formula & space group & system & functional & remark & substitution energy [eV] \\
\hline
rhombohedral Li-Tl compound Li5Tl2 & R-3m & cadmium on the thallium site, 1 out of 8 & r²SCAN & - & 0.27 \\
cubic Nb-Ir compound NbIr3 & Pm-3m & zinc on the niobium site, 1 out of 8 & PET-OMAD-S (machine-learned potential) & - & 1.91 \\
orthorhombic Hg3Se2Te & Pmm2 & aluminum on the mercury site (site 4 of 4), 1 out of 12 & PBEsol+D3(BJ) & doubtful & -0.89 \\
orthorhombic Ir-Cu-Al compound IrCuAl2 & Cmme & tin on the aluminum site (12-fold site), 1 out of 24 & LDA & doubtful: it includes the strain energy of another functional's geometry & 2.58 \\
tetragonal Br4HK5 & I4/mmm & cesium on the potassium site (next to 6 Br), 1 out of 15 & HSE06 & doubtful: it includes the strain energy of another functional's geometry & 0.18 \\
Mg2Rh5AlB2 & P4/mbm & N substituting for B, 1 in 8 & GGA-PBEsol & - & 2.46 \\
hexagonal Hf3InN2 (hafnium indium nitride) & P63/mmc & aluminum on the indium site, 1 out of 6 & HSE06 & doubtful: it includes the strain energy of another functional's geometry & -0.24 \\
orthorhombic Au-In-Sn compound Au4InSn2 & Pbam & silver on the gold site (next to 2 Au, 2 In and 3 Sn), 1 out of 16 & r²SCAN & - & 0.46 \\